First-principles data

GW (G0W0@PBE) predicts that CuAgCl₂ (P4̄m2) (at 4 GPa) has a calculated E_gap of 1.16 eV.